rev-vdW-DF2 run on PF3* on CO-precovered Ru(0001), 5.7 CO nm⁻², 1.59 nm² of surface per periodic cell finished: shortest adsorbate-to-substrate P–Ru bond distance = 2.22 angstrom, maximum F–P bond distance in the adsorbate = 1.58 angstrom